Calculated properties

- clean (-111)-oriented monoclinic ZrO2 surface, surface Zr atom (bonded to 6 O, and to N of the adsorbate; 0.8 Å below the adsorbate-free surface's top heavy atom; one of 2 alike) beside intact adsorbed Zr(NEtMe)4, surface coverage 0.75 nm⁻²: PBEsol ΔSCF on r²SCAN+rVV10 geometries (remark: its lab check passed, but had no case like this; less sure for a transition metal in a compound) Zr 3d5/2 binding energy shift relative to the substrate peak -0.30 eV